Compound & Case & Method & Remark & Result \\
\hline
wurtzite gallium nitride & H in an interstitial position, q = +1 & DFT-HSE06 & rough, as an atom is too loosely held to be harmonic & stretching force constant between H and N (the nearest N) 42.8 eV/Å²; stretching force constant between H and Ga (the nearest Ga) 1.9 eV/Å²; stretching force constant between H and Ga (the 2nd to 4th nearest Ga) 1.3 eV/Å² \\
c-boron nitride & H dopant on a N site, q = -2, H displaced from the lattice site on relaxation, similar to a vacancy–interstitial complex & DFT-PBEsol & from a small supercell, whose images affect the defect strongly; rough, as a distortion around the defect is nearly unstable & stretching force constant between H and N (the nearest N among the neighbors of H and of its starting site) 24.2 eV/Å²; stretching force constant between H and N (the 2nd to 3rd nearest N among the neighbors of H and of its starting site) -0.8 eV/Å²; stretching force constant between H and B (the nearest B among the neighbors of H and of its starting site) 0.8 eV/Å²; stretching force constant between H and B (the 2nd nearest B among the neighbors of H and of its starting site) 3.1 eV/Å²; stretching force constant between H and B (the 3rd to 4th nearest B among the neighbors of H and of its starting site) 0.1 eV/Å²; stretching force constant between H and B (the 5th nearest B among the neighbors of H and of its starting site) -0.2 eV/Å² \\